We ran RPBE-D3//r2SCAN+rVV10 on Si2H6 adsorbed on bare monoclinic HfO2(-111) (coverage 0.76 per nm², reacted: split into SiH3 (on O) and SiH3 (on Hf), 1 Si-Si bond opened) (remark: not checked against measurements; other products may be lower) and found that its reactive adsorption energy from the gas (negative if exothermic) is -0.93 eV. When Si2H6 adsorbed on Ge(100)-(2×1), with one Cl on each dimer atom (coverage 0.78 per nm², reacted: split into SiH3Cl (with Cl from the surface, unbound) and SiH3 (on Ge), 1 Si-Si bond opened) is calculated with ωB97M-V//r2SCAN+rVV10 (remark: not checked against measurements; other products may be lower), the reactive adsorption energy from the gas (negative if exothermic) is -1.17 eV.